Calculated properties

| Compound | Symmetry | Case | Method | Remark | Result |
|---|---|---|---|---|---|
| rutile SnO2 | P42/mnm | Ti on Sn's site, charge +1, spin 1/2, about C2v symmetry, nucleus: Sn with 6 O at 2.06 to 2.09 Å, 4.2 Å from the atom with the most spin, mean of 4 alike | r2SCAN on HSE06 geometries | - | net spin on the atom (in its Voronoi cell) -0.001 electrons |
| Si (elemental silicon) | - | Ni_Si, charge +1, spin 1/2, about C3v symmetry, nucleus: Si with 4 Si at 2.35 to 2.37 Å, 5.99 Å from the atom with the most spin, mean of 3 alike | DD-PBE0 on HSE06 geometries | sensitive to the k-mesh | net spin on the atom (in its Voronoi cell) 0.011 electrons |
| GaAs (gallium(III) arsenide) | - | V_Ga–H_i, charge -1, spin 1/2, about Cs symmetry, nucleus: As with 4 Ga at 2.45 to 2.47 Å, 4.15 Å from the atom with the most spin, mean of 2 alike | HSE06 hybrid DFT | probably depends on the cell's size | net spin on the atom (in its Voronoi cell) 0.022 electrons; net p spin on the atom (in its PAW sphere) 0.013 electrons |
| monoclinic ZrO2 | P21/c | interstitial Zr, charge +1, spin 1/2, about C1 symmetry, nucleus: Zr with 7 O at 2.05 to 2.28 Å, 5.32 Å from the atom with the most spin | HSE06 hybrid DFT | - | net spin on the atom (in its Voronoi cell) 0.005 electrons; net s spin on the atom (in its PAW sphere) 0.001 electrons; net d spin on the atom (in its PAW sphere) 0.004 electrons |
| quartz (silicon dioxide) | P3_221, no. 154 | As_Si–N_O, charge -1, spin 1/2, about C1 symmetry, nucleus: Si with 4 O at 1.60 to 1.63 Å, 3.08 Å from the atom with the most spin | PBEsol on HSE06 geometries | this charge is never the stable one | net spin on the atom (in its Voronoi cell) 0.004 electrons |
| 4H-carborundum | - | As_Si–O_i, 4H polytype, charge 0, spin 1/2, on the quasi-cubic site of Si, about C1 symmetry, nucleus: C with 4 Si at 1.86 to 1.88 Å, 1.86 Å from the atom with the most spin | PBEsol on HSE06 geometries | this charge is never the stable one; probably depends on the cell's size | net spin on the atom (in its Voronoi cell) 0.024 electrons |
| beta-trisilicon tetranitride | P6_3/m, no. 176 | Si_N–V_N, charge -1, spin 1/2, on the N site with 3 Si at a mean 1.74 Å and the N site with 3 Si at a mean 1.74 Å, about C1 symmetry, nucleus: Si with 3 N at 1.75 to 1.77 Å, with the most spin | PBEsol on HSE06 geometries | this charge is never the stable one | net spin on the atom (in its Voronoi cell) 0.342 electrons |
| hexagonal lanthanum(III) oxide | - | H_i–O_i, charge 0, spin 1/2, about Cs symmetry, nucleus: La with 7 O at 2.29 to 2.96 Å and 1 H at 2.81 Å, 4.1 Å from the atom with the most spin | r2SCAN on HSE06 geometries | this charge is never the stable one | net spin on the atom (in its Voronoi cell) 0.019 electrons |
| monoclinic hafnium dioxide | - | In_Hf, charge 0, spin 1/2, about C1 symmetry, nucleus: Hf with 7 O at 2.03 to 2.27 Å, 4.68 Å from the atom with the most spin | r2SCAN on HSE06 geometries | a lower, rearranged state exists | net spin on the atom (in its Voronoi cell) 0.002 electrons |
| GaP (gallium(III) phosphide) | - | P_i, charge 0, spin 1/2, about Cs symmetry, nucleus: P with 4 Ga at 2.33 to 2.37 Å, 4.66 Å from the atom with the most spin, mean of 2 alike | PBEsol on HSE06 geometries | - | net spin on the atom (in its Voronoi cell) 0.031 electrons |
| HfZrO4 | Pc | Cu on Hf's site, polar orthorhombic phase, Hf and Zr in alternate (001) planes, charge -1, spin 1, about C1 symmetry, nucleus: Hf with 7 O at 2.03 to 2.32 Å, 3.71 Å from the atom with the most spin | PBEsol on HSE06 geometries | - | net spin on the atom (in its Voronoi cell) 0.002 electrons |
| Si2N2O | Cmc21 | C on N's site next to a vacancy of O, charge 0, spin 1/2, about C1 symmetry, nucleus: Si with 1 O at 1.63 Å, 2 N at 1.72 to 1.73 Å and 1 C at 1.81 Å, 1.81 Å from the atom with the most spin | DD-PBE0 on HSE06 geometries | - | net spin on the atom (in its Voronoi cell) 0.018 electrons |
| alpha-aluminium oxide | - | C_Al–N_O, charge -1, spin 1/2, about C1 symmetry, nucleus: Al with 5 O at 1.87 to 1.99 Å and 1 N at 2.01 Å, 2.87 Å from the atom with the most spin | HSE06 hybrid DFT | this charge is never the stable one | net spin on the atom (in its Voronoi cell) 0.013 electrons; net s spin on the atom (in its PAW sphere) 0.004 electrons; net p spin on the atom (in its PAW sphere) 0.006 electrons; net d spin on the atom (in its PAW sphere) 0.002 electrons |
| AlN (aluminium nitride) | - | P_Al, charge -1, spin 1/2, about Cs symmetry, nucleus: P with 2 N at 1.77 Å, part of the defect and with the most spin | DD-PBE0 on HSE06 geometries | this charge is never the stable one | net spin on the atom (in its Voronoi cell) 0.501 electrons |
| InGaZnO4 | P2/m | vacancy of Ga, Ga and Zn ordered in rows, charge -2, spin 1/2, about Cs symmetry, nucleus: Zn with 4 O at 1.95 to 2.01 Å, 1.97 Å from the atom with the most spin, mean of 2 alike | HSE06 hybrid DFT | this charge is never the stable one; a lower, rearranged state exists; the state is in doubt | net spin on the atom (in its Voronoi cell) 0.007 electrons; net s spin on the atom (in its PAW sphere) -0.004 electrons; net p spin on the atom (in its PAW sphere) -0.005 electrons; net d spin on the atom (in its PAW sphere) 0.015 electrons |
| HfSiO4 (hafnium orthosilicate) | I4_1/amd, no. 141 | Al_Si, charge 0, spin 1/2, about Cs symmetry, nucleus: Al with 4 O at 1.70 to 1.82 Å, part of the defect, 1.82 Å from the atom with the most spin | PBEsol on HSE06 geometries | a lower, rearranged state exists | net spin on the atom (in its Voronoi cell) -0.006 electrons |